DFT results

SrBiBS4 [C2/m, No. 12] | r²SCAN+D3(BJ) | directionally averaged hole effective mass (harmonic mean) 0.645 m₀
Ti4Ni3 [P6/mmm, No. 191] | r2SCAN meta-GGA | E_form -0.33 eV per atom
Nb2Si [P63/mmc, No. 194] | HSE06 hybrid DFT | mean density of states in a window of roughly ±0.2 eV centred on EF 0.650 states/eV per atom
Ca2BiBr [R-3m] | optB88-vdW (remark: without LO-TO splitting) | highest optical phonon frequency at Γ 202 1/cm